Calculated properties

compound	symmetry	method	remark	result
VFe9Co2Si4	Cmmm	r²SCAN	-	site magnetic moment (max.) 2.85 μ_B; magnetic polarization J 1.27 T; Fermi-level spin polarization magnitude 40 %; energy of the lowest non-ferromagnetic order relative to the ferromagnetic state 49 meV per magnetic atom
MgNiP2O7	Cc, no. 9	r2SCAN+U	the magnetic order is undecided	site magnetic moment (max.) 1.72 μ_B; magnetic polarization J 0.20 T; energy of the lowest non-ferromagnetic order relative to the ferromagnetic state -1 meV per magnetic atom